Simulation summary

formula & space group & system & theory & remark & result \\
\hline
(100)-oriented Si slab with a 2×1 reconstruction and every dimer atom singly terminated by Cl & - & one impact of a neutral 50 eV Ar atom, incident at 55° from the normal, on a line that passes 0.91 Å from Cl 1.9 Å above the top and 1.65 Å from Si 1.2 Å below the top, slab at 0 K, depths below the host's highest atom, negative above it & r2SCAN molecular dynamics & one trajectory, not a mean & distance from the impinging particle to its closest neighbor after 344.4 fs of simulation time 4.16 Å \\
bilayer of GaSe-type GaInSe2 (Se-Ga-In-Se from the bottom) on SnSe2 in AbC AbbA stacking & - & stacking written from the bottom layer up, anion sites capitalized, lattice mismatch fully accommodated by strain & HSE06-D3(BJ) on r2SCAN+rVV10 geometries & not checked against measurements & potential step (top vacuum minus bottom vacuum) -237.8 mV \\
GaAlSb2 & P-4m2 & Nb on Al's site, an ordered alloy & DD-RSH-CAM & - & closest niobium–antimony distance, charge state 0 2.73 Å; displacement of Nb from the lattice site in charge state 0 0.04 Å \\
CH3 adsorbed on the Si-terminated NbSi2(10-12) surface pre-covered by 3.9 Cl nm⁻² & - & surface cell area 1.53 nm² & rev-vdW-DF2 & - & smallest bond length between C of the adsorbate and Si of the surface 1.91 Å; C–H bond length in the adsorbate 1.10 Å \\
HfO2 & Pca21 & Al on Hf's site next to F on O's site, charge -1, spin 1/2, on the O site with 3 Hf at a mean 2.10 Å, about C1 symmetry, nucleus: F with 1 Al at 1.94 Å and 2 Hf at 2.40 to 2.47 Å, part of the defect, 2.47 Å from the atom with the most spin & hybrid DFT (HSE06) & this charge is never the stable one; the electron may be partly the host's own; in a test radical the isotropic part was over 25% off the all-electron value & smallest-magnitude principal value of the ¹⁹F hyperfine tensor 221 MHz; middle-magnitude ¹⁹F HFC tensor principal component 221 MHz; ¹⁹F principal hyperfine coupling constant (largest in magnitude) 304 MHz; A_FC^core(¹⁹F) -13.5 MHz \\
AlSb (aluminum antimonide) & - & molybdenum replacing aluminum, RTA at 300 K, q = +1, S = 2/2, n_def = 1×10²⁰ cm⁻³, without phonon–carrier scattering & r2SCAN + T-matrix and Boltzmann transport & this method missed its lab check on dopants that give free carriers; the defect's scattering is probably a little low; leaves out scattering by the defect's spin or reorientation & cut-off frequency below which phonon modes account for 50% of the lattice heat conduction 1.2 THz; phonon mean-free-path threshold below which 50% of heat conduction occurs 260 nm \\
monoclinic (P21/c) Hf0.5Zr0.5O2 with Gd on 12.5% of the cation sites, Si on 6.25% of the cation sites and compensating vacancies on 3.12% of the O sites & - & stress-free, one quasi-random Hf13Zr13Gd4Si2O62 cell & r2SCAN+rVV10 & not checked against measurements & Hill-averaged bulk modulus 150 GPa; Hill-averaged shear modulus 81 GPa \\
hydroxylated monoclinic ZrO2(-111) surface (4.5 bridging OH/nm²) & - & surface Zr atom (bonded to 6 O and H, and to C of the adsorbate; 1.3 Å below the adsorbate-free surface's top heavy atom) beside intact adsorbed InMe3, adsorbate coverage of 0.75 per nm² & HSE06 ΔSCF on r2SCAN+rVV10 geometries & its lab check passed, but had no case like this; its calibration, in a metal, may not carry over; a bond of the surface opens; less sure for a transition metal in a compound & binding energy E_b of the zirconium 3d5/2 level with respect to the vacuum level of the surface without adsorbates (calibrated to one measured line) 186.46 eV \\
4H-SiC & - & aluminum replacing silicon paired with aluminum replacing silicon, 4H polytype, charge 0, spin 1, on the quasi-cubic site of Si and the quasi-cubic site of Si, about Cs symmetry, nucleus: C with 3 Si at 1.86 Å and 1 Al at 1.97 Å, 3.26 Å from the atom with the most spin, mean of 2 alike & PBEsol on HSE06 geometries & the ground state is unsure; probably depends on the cell's size & isotropic ¹³C hyperfine coupling constant 1.58 MHz; ¹³C anisotropic hyperfine parameter b (A∥ = a + 2b) 2.28 MHz; ∫(ρ↑ − ρ↓) dV over the atom's Voronoi cell 0.070 electrons \\
Co(0001) clean surface & - & reaction SiH2Cl* → SiH2* + Cl* (further dissociation; following SiH2Cl2 → SiH2Cl* + Cl*; the grafted Si is bonded to three Co of the surface), 0.84 nm² surface cell & RPBE//r2SCAN+rVV10 & not checked against measurements & activation energy barrier (E_a) 0.35 eV; activation energy of the reverse reaction 0.27 eV \\
NH2/H-terminated AlN(10-10) (one NH2 per surface Al, one H per surface N) & - & reaction N-AlH2(NMe3)* + NH3 → N-AlH(NH2)(NMe3)* + H2 (co-reactant's ligand exchange; following N-H* + AlH3(NMe3) → N-AlH2(NMe3)* + H2; the grafted Al is bonded to one N and two NH2 of the surface), 0.93 nm² supercell & transition-state theory on r2SCAN+rVV10 & this method missed its lab check on barriers & log10 of the number of barrier crossings per second per free site from the gas at 1 Torr and 100 °C -2.2; log10 of the number of barrier crossings per second per free site from the gas at 1 Torr and 200 °C -1.3; log10 of the number of barrier crossings per second per free site from the gas at 1 Torr and 300 °C -0.8; log10 of the number of barrier crossings per second per free site from the gas at 1 Torr and 400 °C -0.3; common logarithm of the rate coefficient in s⁻¹ for reaction from the adsorbed state at T = 100 °C 2.4; common logarithm of the rate coefficient in s⁻¹ for reaction from the adsorbed state at T = 200 °C 4.4 \\
Ru2Al3 & I4/mmm & dissolved Na, rich limits set by the pure elements or spontaneous vacancies, ignoring other compounds & optB86b-vdW on r2SCAN geometries & the same calculation in r2SCAN missed its lab check; this route is in doubt & Q (V_Ru mechanism, equilibrium, Ru-rich, from the most stable site) 5.90 eV; activation energy for Al-vacancy-mediated diffusion at equilibrium under Ru-rich conditions, referenced to the most stable site 2.79 eV; activation energy for Ru-vacancy-mediated diffusion at equilibrium under Al-rich conditions, referenced to the most stable site 3.23 eV; Q (V_Al mechanism, equilibrium, Al-rich, from the most stable site) 5.69 eV \\
Ti-doped polar orthorhombic Hf0.25Zr0.75O2 (Pca2₁) with Ti on 3.12% of cation sites & - & stress-free, Zr24Hf7TiO64 SQS supercell, one configuration & hybrid DFT (HSE06) & not checked against measurements & Hill-averaged bulk modulus 193 GPa; Hill-averaged shear modulus 107 GPa \\
GaAs (gallium arsenide) & - & gallium vacancy paired with magnesium replacing gallium, charge -2, atom: As with 3 Ga at 2.41 to 2.43 Å, 2.3 Å from the defect & PBEsol ΔSCF on r2SCAN geometries & such values missed their lab check; one k-point can split like atoms by about 0.3 eV & As 3d core-level shift relative to the perfect crystal -1.08 eV \\
a single Ag adatom on Ir(110) & - & - & transition-state theory on RPBE with PBEsol's prefactor & the same calculation in r2SCAN+rVV10 missed its lab check on barriers & hopping rate per path in the easiest direction at 25 °C 2e+06 s⁻¹; hopping rate per path in the easiest direction at 100 °C 3.2e+07 s⁻¹; hopping rate per path in the easiest direction at 250 °C 7.7e+08 s⁻¹; hopping rate per path in the easiest direction at 400 °C 4.5e+09 s⁻¹ \\
Ge(100)-(2×1):Cl (one Cl per dimer atom) with 3.1 O per nm² adsorbed & - & reaction O(g) → O(surface), 1.28 nm² surface cell & rev-vdW-DF2//r2SCAN+rVV10 & r2SCAN+rVV10 missed its lab check on metals; a rebuilt layer, which a real surface needn't reach & mean differential reaction energy over the range from zero to this coverage -5.37 eV \\
gaseous ScMe3 & - & name: trimethylscandium & G0W0@ωB97X-D3(BJ)//ωB97X-D3(BJ) & not checked against measurements & E_B of occupied level 7 (numbered from the HOMO, degenerate levels grouped) 39.3 eV \\
Ru(0001), with a full layer of H in fcc hollows & - & recoil ejection of Ru from the surface, outward kick perpendicular to the surface on the Ru atom (9 Ru-Ru plus 3 Ru-H surface bonds, 1.04 Å below the top atom), 1.01 nm² supercell at 0 K, one trajectory after 8.639 eV recoil & r2SCAN molecular dynamics & - & magnetization integrated over the atomic spheres of the Ru at 139.39 fs 3.15 μB; magnetization integrated over the atomic spheres of the Ru at 185.59 fs 3.37 μB \\
β-Ga2O3 & C2/m & Se on O's site, on the O site with 3 Ga neighbours at a mean 1.91 Å, net spin 0 μB at charge +4 and 1 μB at charge +3, in a metastable form at charge +4 & hybrid DFT (HSE06) & it has rearranged away from the named sites; one charge is never the lowest (negative U); an unsure charge correction; such values missed their lab check & relaxation energy in charge state +4, from the equilibrium geometry of charge state +3 2.31 eV; S (q = +4, from the q = +3 geometry) 46; 1D effective phonon energy ħΩ, charge +4, +4/+3 CCD 47 meV; relaxation energy in charge state +3, from the equilibrium geometry of charge state +4 2.05 eV; S (q = +3, from the q = +4 geometry) 74; 1D effective phonon energy ħΩ, charge +3, +4/+3 CCD 25 meV \\
TiN(001)/m-HfO2(010)/TiN(001) stack with 7.5 excess O nm⁻² and an interstitial C & - & 0.7 angstrom from the electrode's outer atomic plane at interface no. 1, 9.4×10¹³ per square centimetre & DFT-PBEsol & one site in one model; another form of the defect shifts it differently; only its sign was checked against measurements & change in the barrier to electrons at the gate electrode (positive when the effective work function goes up) 0.02 eV \\
quartz (SiO2) & P3_221 & carbon replacing oxygen paired with carbon replacing oxygen, most stable geometry for each charge state & hybrid DFT (HSE06) & the supercell may bias an open shell's anisotropy; depends on the cell's size; not checked against measurements & ΔE_form at ε_vol = -1.5% (hydrostatic), q = -1, E_F at VBM -38 meV; ΔE_form at ε_vol = +1.5% (hydrostatic), q = -1, E_F at VBM 51 meV; change in defect formation energy at -2% biaxial strain in the (001) plane for charge state -1, with the Fermi level at the VBM -112 meV; change in defect formation energy at +2% biaxial strain in the (001) plane for charge state -1, with the Fermi level at the VBM 203 meV; change in defect formation energy at -1% strain under uniaxial stress along [100] for charge state -1, most favorable orientation, Fermi level at the VBM -82 meV; change in defect formation energy at +1% strain under uniaxial stress along [100] for charge state -1, most favorable orientation, Fermi level at the VBM -44 meV \\
amorphous LaAlO3 & - & reaction Al-O + NH3 → Al-NH2 + H-O of one molecule with one Al-O bond, at one 1.79 Å bond picked as typical, with the attacked Al bonded to 4 O, and the leaving O to 2 Al and 1 La at angles of 93° and 126° to the bond & transition-state theory on r2SCAN+rVV10 & not checked against measurements; a learned potential made the glass; other bonds change too; may be several orders of magnitude too high; the search is unsure in glasses with a metal; includes the molecule's move from another atom, where it may react more easily; the attacked bond doesn't fully break; no tunnelling or back reaction & log10(k/s⁻¹) at 25 °C, with the molecule already next to the bond -5.5 \\
gaseous AlCl2(NH3) & - & name: amminedichloroaluminium & binary-encounter-Bethe (BEB) theory on G0W0 levels//ωB97X-D3(BJ) & this method missed its lab check & total electron-impact ionization cross section at the peak 13.7 Å² \\
heavily doped BAs (F-43m) with 1.56% substitution of As by S ([S] = 5.7×10²⁰ cm⁻³) & - & periodic dopants in the neutral charge state, lattice vectors of the r2SCAN-relaxed undoped host, spin-orbit effects omitted & HSE06 on r2SCAN geometries & not checked against measurements & change in VBM energy due to doping, with the host atom cores as reference -0.039 eV; unfolded spectral weight of the valence band maximum 99 %; proportion of the VBM wavefunction residing on S 0.4 %; doping-induced conduction band edge shift (aligned at the host cores) -0.079 eV; Bloch character retained by the conduction band edge 96 %; S character at the bottom of the conduction band 3.3 % \\